TPSS run on CdSr2C3N6 (C2/m) finished: electron effective mass m* = 0.89 m_0
MACE-MPA-0 (machine-learned potential) run on Pt2TaMgSr (I-4m2) finished: Hill-averaged shear modulus G_H = 29.05 GPa, polycrystalline Young's modulus (Hill) = 77.37 GPa, elastic stiffness c11 = 120.6 GPa, elastic stiffness c12 = 52.28 GPa, elastic stiffness c13 = 61.46 GPa, elastic stiffness c33 = 99.45 GPa